triclinic C13H13BrO4S (No. 2) was studied in r²SCAN+rVV10 shifted to the HSE06 gap, where its n∞ equals 1.75, its high-frequency relative permittivity equals 3.06, its n at 589 nm equals 1.79, its long-wavelength Δn equals 0.291, its refractive-index anisotropy at 589 nm equals 0.332 and its Abbe value equals 25.
NiRh3Ga2 (P4/mmm) was studied in r²SCAN, where its crystal density equals 10.7 g/cm3.
Within r²SCAN, V12FeGe3 (Pmmm) is found to have an enthalpy of formation of -0.30 eV/atom.
VPd14Pt (P4/mmm) was studied in r²SCAN, where its worst-axis resistivity scaling figure of merit ρ0 × λ equals 11.9 ×10⁻¹⁶ Ω m² and its current spin polarization equals 6 %.
Within r²SCAN, Sr2MnZn3Ge4 (P-4m2) is found to have an avg. Bader vol. (Sr) of 18.9 Å³, an avg. Bader vol. (Mn) of 15.8 Å³, an avg. Bader vol. (Zn) of 16.8 Å³ and an avg. Bader vol. (Ge) of 24.9 Å³.
monoclinic C7H5CaNO5 (No. 14) was studied in r²SCAN+SOC, where its VB spin splitting equals 0.00 meV, its valence-band spin-splitting coefficient α equals 0.00 eV Å, its conduction-band spin splitting Δc equals 0.00 meV and its CB spin-splitting coefficient α equals 0.00 eV Å.
In2Mo3O12 (Pbcn) was studied in r²SCAN, where its r²SCAN energy gap without spin-orbit interaction equals 4.44 eV.
Within r²SCAN, orthorhombic Sc-Rh-Ir compound Sc2Rh5Ir (No. 55) is found to have a worst-axis resistivity scaling figure of merit ρ0 × λ of 9.76 ×10⁻¹⁶ Ω m².